Calculated properties

We ran rev-vdW-DF2 on the TS for N hopping inward at the stepped Ir(211) face (5.5 N nm⁻² adsorbed layer with 4 atoms per cell, most weakly bound atom, between its lowest-energy site at depth 0 to 2.15 Å and that at depth 2.15 to 4.3 Å, other atoms of the layer left on the surface) and found that its lower of the two N vibrational frequencies perpendicular to the path (host atoms fixed) is 652 1/cm and its upper transverse-mode frequency of nitrogen in the rigid-lattice approximation is 872 1/cm.

When HfO2 (polar orthorhombic, Pca2_1) co-doped with La on 12.5% and Si on 6.25% of cation sites, with charge-compensating vacancies on 3.12% of the O sublattice (fully relaxed, single Hf26La4Si2O62 SQS) is calculated with r2SCAN (remark: not checked against measurements), the a lattice parameter is 5.280 angstrom, the b-axis lattice parameter is 5.116 angstrom and the lattice constant c is 5.142 angstrom.

We ran HSE06 (partly with r²SCAN force constants) + T-matrix and Boltzmann transport on lanthanum on the silicon site (LaSi) in 4H-silicon carbide (1×10²⁰ neutral defects per cm³ on Si k sites of the 4H polytype, 1 unpaired electron each) (remark: the same calculation in r2SCAN missed its lab check; leaves out scattering by the defect's spin or reorientation; from a small supercell, whose images affect the defect strongly; the force constants are rough) and found that its average inverse relaxation time for phonon-defect scattering at 2 THz (mass term only) is 1.5 ns⁻¹, its average inverse relaxation time for phonon-defect scattering at 3 THz (mass term only) is 13 ns⁻¹, its average inverse relaxation time for phonon-defect scattering at 4 THz (mass term only) is 120 ns⁻¹, its average inverse relaxation time for phonon-defect scattering at 6 THz (mass term only) is 230 ns⁻¹, its average inverse relaxation time for phonon-defect scattering at 8 THz (mass term only) is 70 ns⁻¹ and its average inverse relaxation time for phonon-defect scattering at 12 THz (mass term only) is 66 ns⁻¹.

We ran r²SCAN ΔSCF on r²SCAN+rVV10 geometries on an O atom (bonded to H and C, and to 2 La of the surface) of intact adsorbed HCOOH on clean (0001) surface of hexagonal La2O3 (adsorbate coverage of 0.83 per nm²) (remark: not checked against measurements; at best metastable, as a reacted form is lower; a bond of the surface opens; a little less sure, as it converged slowly) and found that its ΔEB(O 1s) referenced to gas-phase HCOOH (O bonded to H and C) is -3.76 eV and its final-state term of the O 1s core-level binding energy shift relative to the free HCOOH molecule, O bonded to H and C is -2.33 eV.

We ran PBEsol on Re diffusing along the Σ11 (113)[1-10] STGB of fcc Rh (remark: the same calculation in r2SCAN missed its lab check; not relaxed in its magnetic state) and found that its ΔE for moving the solute from its most stable bulk Rh site to the segregation site (negative = downhill) is -0.02 eV.

When an O atom (bonded to 1 In and 3 Zn; 3.28 Å from the defect) at an O vacancy holding one H (charge -1; as H on metal; the missing O was bonded to 1 In and 3 Zn; nearest metals Zn at 1.7 Å, Zn at 1.9 Å, In at 2.1 Å, Zn at 2.6 Å and Zn at 2.9 Å) in a-In-Zn-O (cation ratio In:Zn = 1:5) is calculated with HSE06 on r²SCAN geometries (remark: such values missed their lab check; a learned potential made the glass; it may ionize in a larger cell; metals trap two of the electrons, and in HSE06 such forms are almost never as stable as charge +1), the ¹⁷O quadrupole coupling C_Q (eQV_zz/h) is -2.33 MHz.

When an ordered monolayer of the phosphonic acid C18H39O3P (R-PO(OH)2 → RPO3* + H2, R = octadecyl) on pristine (111) facet of Au (molecular coverage 4.58 nm⁻², 1 per periodic cell) is calculated with rev-vdW-DF2 (remark: not checked against measurements; without the herringbone reconstruction), the reaction energy per molecule relative to the uncoated surface and gas-phase molecules (negative = favorable) is -0.18 eV, the grafting energy per unit area from the vapour onto the ungrafted surface (negative = favourable) is -0.8 eV/nm² and the WF of the uncoated surface is 5.44 eV.

When the recoil ejection of Si from the surface of rearranged form of amorphous SiO2 with OH (kick along the outward normal to the Si atom and not to its ligands, which has 4 Si-O bonds to the surface or its ligands and lies 2.57 Å below the highest atom, 1.45 nm² cell at 0 K, one trajectory after a recoil of 29.8 eV, the departing fragment being the kicked atoms with any ligands that hung on them, less any that have broken away) is calculated with r²SCAN molecular dynamics (remark: a learned potential made the glass), the kinetic energy of the departing fragment along the surface normal at t = 54.65 fs is 5.27 eV, the kinetic energy of the departing fragment along the surface normal at t = 66.2 fs is 4.52 eV, the kinetic energy of the departing fragment along the surface normal at t = 78.05 fs is 4.11 eV and the kinetic energy of the departing fragment along the surface normal at t = 89.71 fs is 3.84 eV.

We ran r²SCAN + harmonic transition-state theory on F_i diffusion in MoP (molybdenum phosphide) in No. 187 (∥ [001] (fastest axis), P_F2 = 1 bar, hypothetical dilute solid solution with no compound formed) (remark: not checked against measurements) and found that its log10 P (permeability in atoms/m/s, T = 100 °C) is -25.4, its log10 P (permeability in atoms/m/s, T = 400 °C) is -5.8 and its log10 P (permeability in atoms/m/s, T = 800 °C) is 3.3.

When K-for-W substitution in amorphous W36Si14N50 (unweighted average over sites) is calculated with r2SCAN (remark: not checked against measurements; a learned potential made the glass; only 1 site gave a value; sites were chosen for an easy hop of the host's atom), the solute–vacancy binding energy for an adjacent W vacancy (positive = attraction) is 0.89 eV.

We ran optB88-vdW//rev-vdW-DF2 on CH3OH* → CH3* + OH* on C2H5-precovered Ru(10-15) (5.9 C2H5/nm²) (A = 1.35 nm²) (remark: not checked against measurements; the layer rearranges into a higher form than its reference, and a lower one may exist; the layer rearranges into a lower form than its reference; the layer has a lower arrangement that the search missed; the search may have missed a lower arrangement of the layer) and found that its surface reaction energy ΔE, each adsorbate in its own cell is -0.42 eV.

We ran DD-r²SCAN on interstitial W in monoclinic HfO2 in P21/c (net spin 1 μB at charge +5 and 0 μB at charge +4) (remark: the spin is unsure; an unsure charge correction) and found that its mass-weighted lattice relaxation ΔQ between the +5 and +4 charge states is 1.92 amu^½ Å and its maximum atomic displacement between charge states +5 and +4 is 0.09 angstrom.

When the gas-phase dissociation Mo(C2Me2)(CO)5 → Mo(CO)5 + MeC≡CMe (C2Me2: 2-butyne) is calculated with PBE0-D3(BJ)//ωB97X-D3(BJ) (remark: not checked against measurements), the bond strength (BDE, 0 K) is 1.10 eV.

We ran r²SCAN with a full core hole on an O atom (neighbours Ga at 1.82 Å (which has 4 O), Ga at 1.85 Å (4 O), In at 2.17 Å (5 O)) in a-In–Ga–Zn–O with cation ratio In:Ga:Zn = 3:1:2 (sample 5, generated by quenching, no defect introduced, smeared by 1 eV, energy axis anchored to the peak position measured for ZnO) (remark: not checked against measurements; a learned potential made the glass) and found that its O K-edge absorption cross section at the 1st of 2 peaks is 1.23 Mb and its O K-edge XANES peak height (absolute cross section, 2nd of 2 peaks) is 0.34 Mb.

We ran r²SCAN+rVV10 with HSE06 band edges on niobium on the germanium site (NbGe) in cristobalite-like germanium diselenide in No. 122 (remark: less sure for a partly filled d or f shell; this method missed its lab check) and found that its (1+/0) charge transition level above the VBM is 0.88 eV, its (1+/0) charge transition level below the CBM is 1.50 eV, its (0/2−) charge transition level above the VBM is 1.72 eV and its (0/2−) charge transition level below the CBM is 0.65 eV.

We ran HSE06 at r²SCAN's lattice on N on O's site next to P on Ge's site in α-quartz GeO2 in P3121 (charge 0, C1 symmetry, local vibrational mode: the 3rd highest of 7, shared by the defect's P and N, in a phonon gap) (remark: its lab check passed, but had no case like this) and found that its wave number within the harmonic approximation is 741 1/cm.